Relaxed structures from a DFT study of the aqueous cleavage of the Si-O bond of Si(OH)3-OSiH3 (a cluster model of SiO2) by H3PO4; 2 further explicit waters

They can include metastable forms and fragments. Learned potentials proposed many of the starting structures.

The reactants' complex (13 H, 10 O, 1 P and 2 Si atoms, singlet), relaxed in B3LYP-D4 in a continuum of water:
26
pbc="F F F"
O -0.881 -3.127 1.194
Si -0.346 -1.602 0.982
O -0.279 -0.779 2.409
O -1.452 -0.77 0.123
O 1.094 -1.63 0.252
Si 2.585 -0.979 -0.034
O -0.226 1.901 2.522
P -0.5 2.458 1.069
O -1.854 1.828 0.547
O 0.648 1.821 0.21
O -0.581 3.932 1.083
O 0.275 1.584 -2.318
O -1.209 -0.75 -2.524
H -0.254 -3.827 1.434
H 0.104 -1.206 3.191
H -1.407 -0.817 -0.873
H 3.532 -2.104 -0.209
H 2.542 -0.17 -1.271
H 3.005 -0.147 1.116
H -0.207 0.905 2.572
H -1.801 0.842 0.391
H -0.248 2.316 -2.679
H -0.271 0.776 -2.463
H 0.486 1.758 -0.801
H -0.717 -1.502 -2.893
H -2.038 -0.712 -3.029

The products' complex (13 H, 10 O, 1 P and 2 Si atoms, singlet), relaxed in B3LYP-D4 in a continuum of water:
26
pbc="F F F"
O 0.433 0.135 2.036
Si 1.508 0.079 0.83
O 2.491 1.371 0.885
O 2.451 -1.258 0.825
O -2.366 1.686 -0.285
Si -1.618 3.111 0.125
O -0.955 -1.838 -0.583
P -0.277 -0.781 -1.531
O -1.221 0.149 -2.197
O 0.561 -1.611 -2.539
O 0.739 0.027 -0.629
O 2.519 -2.85 -1.462
O -2.117 -0.481 1.346
H -0.511 -0.131 1.9
H 2.101 2.248 1.026
H 3.023 -1.465 1.58
H -0.158 2.916 0.308
H -2.233 3.544 1.4
H -1.834 4.142 -0.921
H -1.509 -1.437 0.158
H -2.009 1.183 -1.064
H 1.342 -2.156 -2.138
H 2.593 -2.39 -0.595
H 2.301 -3.771 -1.247
H -2.396 0.339 0.867
H -2.857 -0.76 1.907

An intermediate (13 H, 10 O, 1 P and 2 Si atoms, singlet), relaxed in B3LYP-D4 in a continuum of water:
26
pbc="F F F"
O -0.575 -1.547 -1.226
Si -0.722 -0.73 0.215
O 0.607 -0.595 1.247
O -2.039 0.273 0.499
O -1.394 -2.067 1.042
Si -1.632 -3.657 0.759
O 1.895 2.257 -1.651
P 0.982 1.931 -0.443
O 1.891 1.555 0.781
O 0.026 0.787 -0.704
O 0.253 3.27 -0.179
O -1.951 2.918 0.995
O 3.517 0.428 -2.414
H -0.183 -1.035 -1.947
H 0.606 -1.22 1.987
H -2.743 -0.184 0.984
H -2.173 -4.27 1.998
H -0.365 -4.352 0.407
H -2.608 -3.884 -0.339
H 2.543 1.516 -1.944
H 1.555 0.681 1.171
H -0.651 3.181 0.34
H -2.047 1.936 0.869
H -1.889 3.055 1.954
H 4.063 0.109 -1.676
H 3.035 -0.356 -2.724

An intermediate (13 H, 10 O, 1 P and 2 Si atoms, singlet), relaxed in B3LYP-D4 in a continuum of water:
26
pbc="F F F"
O 0.712 0.887 -0.814
Si -0.621 0.03 -0.311
O -0.386 -1.139 0.85
O -2.135 0.534 -0.731
O -0.85 1.333 1.135
Si -2.195 2.324 1.423
O 1.44 -2.437 -2.581
P 0.005 -2.556 -1.944
O 0.181 -3.285 -0.541
O -0.478 -1.118 -1.611
O -0.884 -3.312 -2.853
O 2.917 -0.621 -1.438
O 1.126 1.514 2.742
H 0.903 1.713 -0.347
H -0.461 -0.906 1.786
H -2.532 0.098 -1.499
H -3.385 1.496 1.696
H -2.405 3.234 0.281
H -1.822 3.095 2.63
H 2.059 -1.761 -2.142
H -0.06 1.41 1.79
H 2.205 0.027 -1.216
H 0.026 -2.651 0.212
H 3.488 -0.169 -2.078
H 1.19 0.733 3.317
H 1.961 1.528 2.245
